| compound | space group | method | remark | ΔHf [eV atom⁻¹] |
|---|---|---|---|---|
| tetragonal ordered Ba0.5Ca0.5NbO3 | P4/mmm | PBE | doubtful: it includes the strain energy of another functional's geometry | -2.98 |